DFT results

Compound  Symmetry  Case  Theory  Remark  Result
amorphous In-Ga-Zn oxide (In:Ga:Zn = 5:1:3)  -  O atom (of a hydroxyl; neighbours In at 2.12 Å (which has 5 O), In at 2.25 Å (6 O), In at 2.44 Å (6 O); H at 1.042 Å; 1.04 Å from the defect) at interstitial H (charge +1; as a hydroxyl; nearest metals In at 2.6 Å, In at 2.6 Å, In at 2.7 Å, In at 2.7 Å and In at 2.8 Å)  LAK with a full core hole on r²SCAN geometries  such values missed their lab check; a learned potential made the glass  shift of the onset of the O K-edge absorption (relative to the same atom without the defect) 1.54 eV; shift of the centroid of the O K-edge absorption (relative to the same atom without the defect) 1.43 eV
amorphous InGaZnO_x (In/Ga/Zn molar ratio 4/1/1)  -  O atom (bonded to 2 In and 1 Zn at 1.84 to 2.06 Å), defect-free, quenched sample 6  HSE06 on r²SCAN geometries  such values missed their lab check; a learned potential made the glass  quadrupole coupling C_Q of ¹⁷O 5.72 MHz
gaseous IrO(Me-amd)(CO)  -  Me-amd: N,N'-dimethylacetamidinate  ωB97M-V//ωB97X-D3(BJ)  the singlet is spin-contaminated, so the true gap may be twice this; strong spin-orbit coupling is left out  energy of the singlet relative to the triplet 27.1 kJ/mol
restructured clean m-ZrO2(001) after adsorption of 11.2 HBr molecules per nm²  -  1.07 nm² cell  r²SCAN+rVV10  a rebuilt layer, which a real surface needn't reach  highest occupied level of the slab's upper half (relative to vacuum) -7.64 eV; lowest unoccupied level of the slab's upper half (relative to vacuum) -4.46 eV
reaction Co(acac)2* → Co(CH3C(O)CHC(CH2)O)(acac)* + H* on Co/Si-terminated CoSi(100) precovered with 5.1 CH3 per nm²  -  1.56 nm² cell, acac: acetylacetonate  harmonic transition-state theory on optB88-vdW//rev-vdW-DF2  the same calculation in rev-vdW-DF2 missed its lab check on clean surfaces' barriers; may be too fast, as any rise to the separated fragments isn't counted  log10 of the forward rate constant in s⁻¹ (200 °C) 2.2; log10 of the forward rate constant in s⁻¹ (300 °C) 3.6; log10 of the forward rate constant in s⁻¹ (400 °C) 4.6
theta-Al2O3  C2/m  N on O's site next to interstitial H, charge -1, spin 1/2, on the O site with 3 Al at a mean 1.83 Å, about Cs symmetry, nucleus: Al with 4 O at 1.78 to 1.84 Å, 2.18 Å from the atom with the most spin, mean of 2 alike  HSE06  this charge is never the stable one; the isotropic part lacks core polarization  principal ²⁷Al hyperfine value (smallest in size) 228 MHz; principal ²⁷Al hyperfine value (middle in size) 228 MHz; principal ²⁷Al hyperfine value (largest in size) 285 MHz
amorphous Si3N4 with F and NH surface densities of 4.3 and 4.3 nm⁻², respectively  -  etch step (*N)2(*NH)SiF + HF(g) + H2O(g) → (*N)(*NH)SiF2 + *NH + H2O(g) (HF breaking the Si-N back bond (to *N), with H2O as the proton's relay), at the Si that starts bonded to F at 1.59, N at 1.69, N at 1.80 and N at 1.84 Å, whose 1.80 Å bond breaks, 1.16 nm² cell  HSE06-D3(BJ)//r²SCAN+rVV10  not checked against measurements; a ligand bridges two atoms, which the equation doesn't show; its edge-sharing tetrahedra may be unusually reactive; one patch of a glass that a learned potential made; one site of one small amorphous model; the surface is metastable, as it has a lower form  reaction energy (from the separated reactants to the separated products) -0.28 eV
amorphous InGaZnO_x (In/Ga/Zn molar ratio 2/1/3)  -  H atom (neighbours In at 1.92 Å (which has 5 O), In at 2.03 Å (5 O); nearest O at 2.63 and 2.64 Å) at an O vacancy holding two H (charge +2; as one H on metal and a hydroxyl; the missing O was bonded to 3 In and 1 Zn; nearest metals In at 2.1 Å, In at 2.1 Å, Zn at 2.5 Å, In at 2.6 Å and Zn at 3.2 Å)  HSE06 on r²SCAN geometries  such values missed their lab check, which had only other elements; a learned potential made the glass  quadrupole coupling C_Q of ²H 0.058 MHz; field-gradient asymmetry η 0.02
TaC  Fm-3m  in tension along [100], other stresses relaxed  r2SCAN  past the first instability in r2SCAN  volume change (at 5% tensile strain) 3.5 %
reaction of HF with Al(OH)F(H2O)–OAl(OH)2(H2O) (model compound for Al2O3) that cleaves the Al–O linkage in aqueous solution  -  3 further explicit waters, etchant at 1 mol/L, a path on which the metal first binds the new group  LC-ωPBE-D3(BJ)/SMD//B3LYP-D4  this method missed its lab check; includes the metal's uptake of water; the metal may hold too few waters; forms with a further bridge, which can be much lower, were left out  Gibbs energy of the first transition state relative to the separated reactants (Al-F forms, 25 °C) -5.4 kJ/mol
splitting of chemisorbed CH2CN into adsorbed CHCN and a hydrogen adatom on Al-terminated NiAl(100)  -  -  optB88-vdW//rev-vdW-DF2  not checked against measurements  reaction energy (each species adsorbed separately) 0.25 eV
Ru(0001)-(2×2) with 0.25 ML of O in hcp sites  -  surface Ru atom (bonded to H and 9 Ru, and to Si of the adsorbate; 1.2 Å below the adsorbate-free surface's top heavy atom) beside intact adsorbed SiH3(NEt2), coverage 0.99 per nm²  r²SCAN+rVV10  at best metastable, as a reacted form is lower  bond length Ru-H 1.71 Å; shortest bond length Ru-Ru 2.59 Å; longest bond length Ru-Ru 2.72 Å; bond length Ru-Si (to the adsorbate) 2.90 Å
AlN(0001) with 3/4 ML of F (1 ML = one per top-layer Al atom)  -  Cl atom (bonded to Al, and to Al of the surface) of intact adsorbed AlMe2Cl, coverage 1.00 per nm²  PBEsol ΔSCF on r²SCAN+rVV10 geometries  its lab check passed, but had no case like this; the slab has an unscreened polarization field; the slab's own field lowers the top's lines by roughly 0.55 eV against the substrate's; at best metastable, as a reacted form is lower; a bond of the surface opens  core-level Cl 2p3/2 binding energy (from the vacuum level of the adsorbate-free surface, calibrated to one measured line) 206.17 eV
rock salt AlN with Li on 8.33% of the cation sites and V on 8.33% of the cation sites  -  stress-free, one quasi-random Al40Li4V4N48 cell  r²SCAN+rVV10  this method missed its lab check; a structure has almost no gap, so the k-mesh may be too coarse  energy relative to the wurtzite phase 103.9 meV per formula unit
Hf  P6_3/mmc, hexagonal  Cd diffusion by exchange with a vacancy, on Hf's site, paired with a vacancy of Hf  r2SCAN  -  magnetic moment of Cd (in the lowest state) 0 μB; relaxation volume (in the lowest state) -10.3 Å³; shortest Cd-Hf distance (in the lowest state) 3.09 Å
paraguanajuatite (Bi2Se3)  -  Ca(Bi) defect  r²SCAN+rVV10  -  Bader charge of the Ca atom (defect charge -1) 1.47 e
InSb  -  Ca(In) defect  DD-RSH-CAM  -  distance from the Ca atom to its nearest neighbour, Sb (charge -1) 3.01 Å; displacement of the Ca atom from the lattice site (charge -1) 2.37 Å
Ru substituting for Sc at the coincidence interface of Al3Sc(111) with N-terminated WC-type TaN(0001)  -  one solute atom per 0.87 nm², matched at 1:4 surface cells, rotated by 0°, TaN strained by -1.6% and -1.6%  PBEsol  not checked against measurements; an idealized interface, with no sites tried inside the TaN  segregation energy from a substitutional site in bulk Al3Sc (negative if bound) (most stable site) -0.47 eV
indium zinc oxide (amorphous, 1 In per 3 Zn)  -  O atom (bonded to 1 In and 3 Zn; 3.40 Å from the defect) at an O vacancy with one H 3.0 Å away (charge -1; as H on metal; the missing O was bonded to 1 In and 3 Zn; the metals nearest to the vacant site are Zn at 1.4 Å, Zn at 1.5 Å, In at 2.1 Å, Zn at 2.5 Å and Zn at 3.2 Å)  LAK on r²SCAN geometries  such values missed their lab check; a learned potential made the glass; it may ionize in a larger cell; metals trap two of the electrons, and in HSE06 such forms are almost never as stable as charge +1  quadrupole coupling C_Q of ¹⁷O -1.27 MHz
polar orthorhombic Hf0.5Zr0.5O2 (space group 29) with a cation-site Sn fraction of 6.25%  -  (111) film at 0% biaxial strain, one quasi-random Hf15Zr15Sn2O64 cell, lowest unconstrained path found for polarization reversal in 32 formula units  r²SCAN+rVV10  -  volume per cation site (at the transition state) 33.61 Å³; calculated band gap (at the transition state) 4.54 eV
Co/Si-terminated CoSi2(110) with one Co atom 1.9 Å below the surface replaced by Ga  -  -  RPBE on rescaled rev-vdW-DF2 geometries  the same calculation in rev-vdW-DF2 missed its lab check on pure metals; metastable, as a structure with a displaced host atom lies lower  substitution energy (Ga taken from gaseous GaH3 minus 3/2 H2, Co returned to ferromagnetic solid Co) 1.06 eV; segregation energy (from the like site 3.8 Å deep, negative if this site is favored) -0.10 eV
amorphous InGaZnO_x (In/Ga/Zn molar ratio 1/1/2)  -  O atom (bonded to 1 In, 1 Ga and 2 Zn at 1.86 to 2.32 Å), defect-free, quenched sample 8  r2SCAN  such values missed their lab check; a learned potential made the glass  quadrupole coupling C_Q of ¹⁷O 3.82 MHz; field-gradient asymmetry η 0.75
GaAs  -  Be(Ga)–As(Ga) pair, charge 0, Cs symmetry, local vibrational mode: the highest of 3  RPBE at r²SCAN's lattice  -  harmonic wavenumber (64-site cell, one k-point) 500 cm-1
gallium zinc oxide (amorphous, 2 Ga per 1 Zn)  -  O atom (bonded to 2 Ga and 1 Zn; 3.45 Å from the defect) at an O vacancy holding two H (charge +2; as one H on metal and a hydroxyl; the missing O was bonded to 2 Ga and 1 Zn; nearest metals Zn at 1.7 Å, Ga at 1.8 Å, Ga at 3.1 Å, Ga at 3.3 Å and Ga at 3.3 Å)  r2SCAN  such values missed their lab check; a learned potential made the glass; includes a lasting rearrangement of the glass  quadrupole coupling C_Q of ¹⁷O 5.63 MHz; field-gradient asymmetry η 0.06